Simulation summary

Task: estimate the r2SCAN meta-GGA result for Ti2FePtSb2 in I-42d (absolute temperature 600 K).
Answer: frequency ω at which the normalized cumulative κL reaches 50% 57 cm⁻¹ and frequency ω at which the normalized cumulative κL reaches 90% 144 cm⁻¹

Task: estimate the r2SCAN+rVV10 result for Bi6WO12 in R-3 (absolute temperature 300 K).
Answer: frequency ω at which the normalized cumulative κL reaches 50% 36 cm⁻¹ and frequency ω at which the normalized cumulative κL reaches 90% 186 cm⁻¹

Task: estimate the r2SCAN meta-GGA result for CaGaB3O7 in Cmme (absolute temperature 600 K).
Answer: frequency ω at which the normalized cumulative κL reaches 50% 148 cm⁻¹ and frequency ω at which the normalized cumulative κL reaches 90% 686 cm⁻¹

Task: estimate the r2SCAN meta-GGA result for InAl2CrS6 in C2/c (absolute temperature 600 K).
Answer: frequency ω at which the normalized cumulative κL reaches 50% 42 cm⁻¹ and frequency ω at which the normalized cumulative κL reaches 90% 154 cm⁻¹